formula, space group, case, functional, remark, result
Pt2In3Al, #65, "-4.5% biaxial strain in the (001) plane, other dimensions held", PBEsol, doubtful, strain energy Es 75.21 meV/atom
alpha-quartz SiO2, -, "+1% biaxial strain in the (0001) plane, other dimensions held", Tersoff (force field), -, "strain energy Es 1.361 meV/atom; average in-plane normal stress (+ tensile, − compressive) 1.592 GPa"
YScGaN3, P3m1, "-3% biaxial strain in the (0001) plane, other dimensions held", PBE, -, "strain energy Es 33.24 meV/atom; average in-plane normal stress (+ tensile, − compressive) -15.60 GPa"
In3Sn, #65, -0.75% biaxial strain in the (010) plane, PET-OMAD-S (machine-learned potential), doubtful: it relaxed to a cell whose proportions differ from the given one's by over 8%, "strain energy Es 0.065 meV/atom; average in-plane normal stress (+ tensile, − compressive) -0.065 GPa"